Calculated properties

When W₂MoReS₈ (No. 156) (under an applied pressure of 8 GPa) is calculated with GFN1-xTB (tight binding), the density of states within about 0.4 eV of the Fermi level is 0.245 states/eV per atom.
We ran PBEsol on a free-standing 2D crystal of SnSe (tin monoselenide) and found that its ionization potential is 4.17 eV.
We ran PBEsol on Au₂PdSn₃ (No. 167) and found that its bulk modulus is 100 GPa.
When AgAlO₂ (silver aluminum oxide) (No. 160) is calculated with LDA, the electron effective mass is 0.35 m_e.